formula; symmetry; functional; volume [Å³/atom]
Co3Al3Si4; Im-3m; DFT (r2SCAN); 13.0
NiMnAc2O6; Fm-3m, cubic; r2SCAN+U; 12.1